Simulation summary

RbKAu2SeS in Amm2, -0.5% biaxial strain in the (001) plane / r2SCAN+SOC / volume: 30 Å³ per atom